Calculated properties

ReCo2Pd2 in P63/mmc was studied in r²SCAN, where its net magnetic moment μ equals 0.00 μ_B/atom.

Within GGA-PBE, NaLaAu2Ge2 in P-3m1 is found to have a ΔE_f of -0.54 eV per atom.

Zn3PtS4 in Pm-3m was studied in r²SCAN, where its net magnetic moment μ equals 0.00 μ_B/atom.

Within r²SCAN, BaB4O7 (barium tetraborate) in R32 is found to have a calculated direct gap E_g^dir of 5.10 eV.

YbLuAu2 in Fm-3m was studied in GGA-PBE, where its ΔE_f equals -0.83 eV per atom.

La2PdH2O2 in I4/mmm was studied in r²SCAN, where its crystallographic density D_x equals 6.20 g cm⁻³, its decomposition energy ΔE_d (compound minus competing phases) equals 9 meV per atom and its E_coh per atom equals 5.26 eV per atom.

Within r²SCAN, VMnB4 in P-6m2 is found to have a shear modulus of elasticity of 167.4 GPa and a Young's modulus E of 408 GPa.

NaCu4Si2 in R-3m was studied in r2SCAN+rVV10, where its net magnetic moment μ equals 0.00 μ_B/atom.

Within r2SCAN+rVV10, LiBO2 (lithium metaborate) in P21 is found to have a crystallographic density D_x of 2.28 g cm⁻³, a decomposition energy ΔE_d (compound minus competing phases) of 38 meV per atom and an E_coh per atom of 5.97 eV per atom. When LiBO2 (P21/c) is measured, the density is 2.18 g/cm³.

Ta2BC in Cmcm was studied in r²SCAN, where its net magnetic moment μ equals 0.00 μ_B/atom.

B4 magnesium selenide was studied in r2SCANh, where its ΔE_f equals -1.51 eV per atom. When MgSe (NaCl type (B1), Fm-3m) is measured, the formation enthalpy is -272 kJ/mol (298 K).

Cs2BaI4 in Pbam (no spin) was studied in GGA-PBE, where its atomic volume equals 58.1 Å³/atom.